Calculated properties

Calculations on fcc cobalt metal with DFT (PBEsol) yield a magnetization M of 1.63 μB per atom. In experiments on it, the saturation moment per atom is 1.7 μB (close-packed cubic).

Calculations on the (11-20) surface of Ti2OS2 [P-6m2] (10.0 Å film) with DFT (PBE) yield a workfunction of 4.28 eV.

With DFT-LDA, we obtain for InGaSeTe [P3m1, #156] a wavenumber of the lowest-lying optical phonon at the Brillouin zone centre (negative if imaginary) of 18.25 cm-1.

With r2SCAN meta-GGA, we obtain for the (100) surface of SrCa5 [C2/m] (13.0 Å film) a workfunction of 3.00 eV.

Calculations on the (010) surface of Na3In2CoO6 [C2/m, #12] (14.1 Å thick) with DFT (PBEsol) yield an electron affinity χ of 3.15 eV.

With MACE-MPA-0 (machine-learned potential), we obtain for Mg2CdZnO4 [Pm, #6] a G_VRH of 32.64 GPa, an E_VRH of 88.41 GPa, a νH of 0.354, an aggregate compressional wave velocity VP of 5.656 km/s, a shear sound speed (polycrystalline) of 2.686 km/s and a θD from the mean sound velocity of 379.4 K.

Calculations on the (100) surface of InGa2PAs2 [Imm2, #44] (4.1 Å thick) with r2SCAN meta-GGA yield a specific surface energy of 0.56 J/m².

With PET-OMat-S (machine-learned potential), we obtain for Ca2SbBr [P-6m2, #187] a formation energy of -1.33 eV per atom.

Calculations on a 2D sheet of MnFeCl4 [C2/m, #12] (2L) with rev-vdW-DF2 yield an average DOS within approximately ±0.2 eV of the Fermi level of 0.663 states/eV per atom, a spin polarization near EF of -99.99 % and a max. atomic spin moment ms of 4.411 μ_B.

With vdW-DF, we obtain for the P_{O} defect in anatase-type zirconium oxide (site fraction 1/20) a calculated width of the largest electronic gap close to EF of 1.124 eV and a calculated ε(lowest unoccupied) − ε(highest occupied) of 0.897 eV. In experiments on undoped ZrO2 (phase not stated), the band gap is 5.8 eV.

With r2SCAN meta-GGA, we obtain for Ge2BiSb3Te4Se4 [Cm, #8] (remark: doubtful: it includes the strain energy of another functional's geometry) an alloy formation enthalpy from the Cm parent compounds Ge2BiSb3Te8 and Ge2BiSb3Se8 of 29.12 meV per atom.

With SevenNet-l3i5 (machine-learned potential), we obtain for the neutral H_{i} defect in CaMg2Bi2 [P-3m1, #164] (30-site supercell, all Δμ = 0 relative to the elemental phases) a formation energy of 0.48 eV.

With DFT (PBEsol), we obtain for Ti2GeSi3 [C2, #5] a lattice parameter a of 4.819 Å, a unit cell dimension b of 8.266 Å, a cell length c of 4.910 Å, a mass per unit volume of 4.922 g/cm³, an average nearest-neighbour interatomic distance of 2.545 Å and an interaxial angle β in the conventional cell of 119.4 °.

With PBE+D3(BJ), we obtain for a 2D sheet of InGa2AlS6 [Cm, #8] (layer count 1) (remark: doubtful) an electron affinity χ of 5.15 eV.

With DFT (PBEsol), we obtain for the (001) surface of pyrite iron disulphide (8.0 Å thick) (remark: doubtful) an electron affinity χ of 4.50 eV.

With DFT (PBE), we obtain for a film with its surfaces parallel to the (101) planes of ZnGa2S4 (zinc gallium sulfide) (~9 Å thick, indexed on the ordered crystal's axes) an electron affinity χ of 4.15 eV.

Calculations on FeNi3B4 [Pm, #6] with DFT (PBEsol) yield an average DOS within approximately ±0.4 eV of the Fermi level of 0.423 states/eV per atom, a spin polarization near EF of -7.17 % and a max. atomic spin moment ms of 0.593 μ_B.

With DFT (PBE), we obtain for antifluorite diberyllium boride [Fm-3m, #225] an average DOS within approximately ±0.2 eV of the Fermi level of 0.251 states/eV per atom and an average band velocity magnitude at EF of 9.569 10⁵ m/s.

Calculations on the Ta_{W} defect in tungstenite (tungsten disulphide) [P63/mmc, #194] (site fraction 1/8) with revPBE (remark: doubtful: it includes the strain energy of another functional's geometry) yield a ΔE_sub of -0.60 eV.

Calculations on the (010) surface of Cd3SSeTe [Cm, #8] (6.5 Å thick) with DFT (PBEsol) yield an electron affinity χ of 4.01 eV.

With r2SCAN meta-GGA, we obtain for Pb3Se2Te [C2/c, #15] a shortest interatomic distance of 3.049 Å.

Calculations on the (010) surface of Mg3ZnO4 [C2/m] (6.0 Å film) with HSE06@PBE yield a calculated minimum direct band gap of 3.220 eV.

Calculations on the (001) surface of monoclinic HfO2 [P21/c] (7.9 Å film) with HSE06@PBE yield an ionisation energy of 8.43 eV.

Calculations on a 2D sheet of TaS2 (tantalum(IV) sulfide) with HSE06 hybrid DFT (remark: doubtful: this k-mesh is coarse for a metal) yield a workfunction of 6.05 eV.